Computed values

Task: estimate the DFT-PBEsol result for GaAlBN3 in P3m1, #156 (5 GPa).
Answer: a-axis length 2.940 Å, cell length c 7.263 Å, crystallographic density D_x 4.567 g/cm³, average nearest-neighbor distance 1.722 Å, min. N–1NN distance 1.508 Å and maximum first-shell bond length around nitrogen 1.920 Å

Task: estimate the DFT (LDA) result for cobalt palladium telluride (CoPdTe4) in P2/m, #10 (under biaxial strain of -0.8% in the (001) plane).
Answer: a-axis length 5.097 Å, length of lattice vector b 3.805 Å, cell length c 6.822 Å, crystallographic density D_x 8.482 g/cm³, average nearest-neighbor distance 2.529 Å and min. Co–1NN distance 2.498 Å

Q: What does DFT-PBEsol give for Ba2ZrRuO6 in Fm-3m?
A: The a-axis length is 8.141 Å, the crystallographic density D_x is 6.930 g/cm³ and the average nearest-neighbor distance is 2.177 Å.

Q: What does DFT-PBEsol give for tantalum vanadium carbide (Ta2VC3) in Immm, #71 (under biaxial strain of +2.4% in the (100) plane)?
A: The a-axis length is 3.041 Å, the length of lattice vector b is 4.470 Å, the cell length c is 9.454 Å, the crystallographic density D_x is 11.60 g/cm³, the average nearest-neighbor distance is 2.167 Å and the min. C–1NN distance is 2.158 Å.

Q: What does DFT (LDA) give for ordered Sn0.125Ge0.875 in Pmm2, #25?
A: The a-axis length is 4.048 Å, the length of lattice vector b is 13.28 Å, the cell length c is 7.023 Å, the crystallographic density D_x is 5.515 g/cm³ and the average nearest-neighbor distance is 2.458 Å.

Q: What does DFT-PBEsol give for GeSi3O8 in P3 (+0.8% uniaxial strain along [0001])?
A: The a-axis length is 5.051 Å, the cell length c is 8.826 Å, the crystallographic density D_x is 2.426 g/cm³, the average nearest-neighbor distance is 1.629 Å, the min. O–1NN distance is 1.614 Å and the maximum first-shell bond length around oxygen is 1.741 Å.

Experiment gives Te (hexagonal-rhombohedral, P3121) a density of 6.25 g/cm³.
Task: estimate the DFT-r2SCAN result for tellurium (Te) in C2/m, #12.
Answer: a-axis length 7.637 Å, length of lattice vector b 4.307 Å, cell length c 5.963 Å, crystallographic density D_x 6.481 g/cm³, average nearest-neighbor distance 3.057 Å and lattice angle β of the conventional cell 90.94 deg

Q: What does DFT-r2SCAN give for ordered Zr0.5Ti0.5MoSi2 in Pmm2, #25 (-1% uniaxial strain parallel to [001])?
A: The a-axis length is 3.045 Å, the length of lattice vector b is 7.895 Å, the cell length c is 5.225 Å, the crystallographic density D_x is 5.860 g/cm³, the average nearest-neighbor distance is 2.574 Å and the min. Mo–1NN distance is 2.504 Å.

Q: What does DFT-PBE give for ordered Ge0.7Si0.3 in R3m, #160?
A: The a-axis length is 4.004 Å, the cell length c is 48.98 Å, the crystallographic density D_x is 4.341 g/cm³, the average nearest-neighbor distance is 2.431 Å, the min. Ge–1NN distance is 2.427 Å and the maximum first-shell bond length around germanium is 2.493 Å.

Task: estimate the DFT-PBEsol result for CdZn4O5 in Cm (-1.6% biaxial strain in the (001) plane).
Answer: a-axis length 10.75 Å, length of lattice vector b 3.224 Å, cell length c 8.121 Å, crystallographic density D_x 6.044 g/cm³, average nearest-neighbor distance 1.985 Å and min. Zn–1NN distance 1.948 Å

Q: What does PBE+U give for gadolinium platinum boride (GdPt3B) in P6/mmm, #191?
A: The a-axis length is 5.463 Å and the cell length c is 6.294 Å.

Q: What does DFT-PBE give for NbCr2Si6 in C222?
A: The a-axis length is 4.609 Å, the length of lattice vector b is 7.883 Å, the cell length c is 6.427 Å, the crystallographic density D_x is 5.197 g/cm³, the average nearest-neighbor distance is 2.484 Å and the min. Cr–1NN distance is 2.452 Å.

Q: What does r2SCAN+D3(BJ) give for AlBN2 in Imm2 (-0.8% uniaxial strain along [010])?
A: The a-axis length is 2.667 Å, the length of lattice vector b is 24.94 Å, the cell length c is 4.545 Å, the crystallographic density D_x is 2.891 g/cm³, the average nearest-neighbor distance is 1.622 Å and the min. N–1NN distance is 1.471 Å.

Task: estimate the DFT-PBEsol result for lead tin selenide (Pb4SnSe5) in I4/mmm, #139.
Answer: a-axis length 4.288 Å, cell length c 30.33 Å, crystallographic density D_x 7.993 g/cm³ and average nearest-neighbor distance 3.011 Å

Measurements on unstrained TaN (hexagonal) find a density of 14.36 g/cm³ (X-ray density).
Task: estimate the DFT-r2SCAN result for tantalum mononitride (TaN) in I41md, #109 (under biaxial strain of -1.5% in the (110) plane).
Answer: a-axis length 2.891 Å, cell length c 10.09 Å, crystallographic density D_x 15.36 g/cm³, average nearest-neighbor distance 2.182 Å, min. Ta–1NN distance 2.182 Å and maximum first-shell bond length around tantalum 2.229 Å

Q: What does DFT-PBE give for ordered In0.5Al0.5Bi in R-3m, #166 (+3% uniaxial strain parallel to [0001])?
A: The a-axis length is 4.204 Å, the cell length c is 22.96 Å, the crystallographic density D_x is 7.933 g/cm³, the average nearest-neighbor distance is 3.024 Å, the min. Al–1NN distance is 2.951 Å and the maximum first-shell bond length around aluminum is 2.951 Å.